| compound | symmetry | method | computed band gap [eV] | observed |
|---|---|---|---|---|
| Cs₂AsBrCl₄ | I4mm, #107 | r²SCAN+rVV10 | 3.17 | - |
| LiSr₂Mg₂N₃ | P6₃/mmc, #194 | r²SCAN+rVV10 | 1.95 | - |
| Th₂Au₂In | P4/mbm, #127 | r2SCAN meta-GGA | 0.00 | - |
| CaCuSeF | P4/nmm, #129 | r2SCAN meta-GGA | 1.82 | - |
| Zn₃Te₂S | I4̄m2, #119 | DD-RSH-CAM with spin-orbit coupling | 2.21 | - |
| Tl2CO3·H2O | C2 | HSE06 hybrid DFT | 3.70 | - |
| LuTaO₄ | Pnc2, #30 | HSE06 hybrid DFT | 5.41 | - |
| RbScHfO₄ | C2/m, #12 | HSE06 hybrid DFT | 6.46 | - |
| sulvanite-type Cu₃NbTe₄ | - | HSE06 hybrid DFT | 1.54 | - |
| CaTa₂NbO₆ | Immm, #71 | r2SCAN meta-GGA | 0.00 | - |
| ReBeB | Pnma | r2SCAN meta-GGA | 0.00 | - |
| VCr4GeB2 | I4/mcm | r2SCAN meta-GGA | 0.00 | - |
| Ba₂Sr(PO₄)₂ | R3m, #160 | HSE06 hybrid DFT | 7.31 | - |
| kesterite Cu₂NiSnS₄ | - | r2SCAN meta-GGA | 0.00 | Cu2NiSnS4 (phase not stated): optical gap 1.35 eV (direct, Cu-rich and Ni-poor film, Tauc plot) |
| C₇H₁₂N₂Cl₂ | Cmcm, #63 | HSE06+D3 | 4.80 | - |
| LiRhTiO₄ | Pmc2₁, #26 | HSE06 hybrid DFT | 2.36 | - |